Q: What does PBEsol give for a two-dimensional (2D) nanosheet of ScBiSTe2 (remark: doubtful)?
A: The EA is 4.96 eV.

Q: What does RPBE give for a two-dimensional (2D) nanosheet of PtPdTeSeS2 (remark: doubtful)?
A: The EA is 3.59 eV.

Task: estimate the PBEsol result for a (11-20)-oriented cadmium metagermanate surface (No. 167) (5.3 Å thick film).
Answer: EA 5.02 eV

Q: What does PBE0@PBE give for a (001)-oriented NaCl-type lithium hydride surface (22.1 Å thick film)?
A: The EA is 1.18 eV.

Task: estimate the optB88-vdW result for a sheet of MnBi2Te4 (R-3m) (2 layers).
Answer: EA 4.22 eV

Q: What does r²SCAN give for a two-dimensional (2D) nanosheet of Pb3MgO4 (No. 107) (N = 2 layers) (remark: doubtful)?
A: The EA is 1.67 eV.

Q: What does PBEsol give for a (11-20)-oriented Ga2NP surface (No. 156) (7.0 Å thick film)?
A: The EA is 4.24 eV.

Q: What does HSE06@PBE give for a (110)-oriented ordered Ge0.5Si0.5O2 surface (No. 20) (15.2 Å thick film)?
A: The EA is 3.64 eV.

Task: estimate the PBEsol+D3(BJ) result for the (11-20) surface of InAl2NP2 (P3m1) (5.6 Å film).
Answer: EA 4.53 eV

Task: estimate the PBEsol result for the (11-20) surface of Cd2SSe (R3m) (8.4 Å film).
Answer: EA 4.34 eV

Q: What does BLYP give for a (110)-oriented indium antimonide surface (4.7 Å thick film)?
A: The EA is 3.58 eV.
In the lab, the (110) surface of InSb (F-43m) shows an electron affinity of 4.59 eV (single crystal, (110) face, photoelectric threshold minus gap).

Task: estimate the PBE0@PBE result for a two-dimensional (2D) nanosheet of 24H-cadmium iodide (layer number N = 1).
Answer: EA 3.22 eV

Task: estimate the PBE result for a (11-20)-oriented Ga3PAsSb surface (No. 156) (6.1 Å thick film).
Answer: EA 4.65 eV

Q: What does PBE give for a (110)-oriented thortveitite-type magnesium pyroarsenate surface (10.3 Å thick film) (remark: doubtful: the cells may differ in a second way, such as a distortion that only some of them made, so their differences needn't come from the stated change)?
A: The EA is 4.50 eV.

Q: What does PBEsol give for a (11-20)-oriented AlInScN3 surface (No. 156) (6.2 Å thick film)?
A: The EA is 4.14 eV.

Q: What does HSE06@PBE give for a (010)-oriented ordered Mg0.5Zn0.5O surface (No. 12) (4.6 Å thick film) (remark: doubtful: the step to a band edge, which was taken from another method's bands, may not hold here)?
A: The EA is 4.09 eV.